Simulation summary

Q: What does DFT (r2SCAN) give for MoSi<sub>2</sub> in I4/mmm, No. 139 (C11b-type structure, tensile axis [110], uniaxial stress state)?
A: The separation of the molybdenum–silicon neighbours most extended by the load at 0% applied tensile strain is 2.605 Å, the separation of the molybdenum–silicon neighbours most extended by the load at 1% applied tensile strain is 2.623 Å, the separation of the molybdenum–silicon neighbours most extended by the load at 2.5% applied tensile strain is 2.651 Å, the separation of the molybdenum–silicon neighbours most extended by the load at 5% applied tensile strain is 2.699 Å, the separation of the molybdenum–silicon neighbours most extended by the load at 7.5% applied tensile strain is 2.748 Å and the separation of the molybdenum–silicon neighbours most extended by the load at 10% applied tensile strain is 2.797 Å.